r²SCAN run on SnPtGe (space group F-43m, No. 216) finished: lattice parameter a = 6.268 Å
r²SCAN+SOC run on TiAu4 (space group C2/m, No. 12), In_Au center, 1 in every 24 substituted (remark: doubtful: it includes the strain energy of another functional's geometry) finished: substitutional energy = 0.72 eV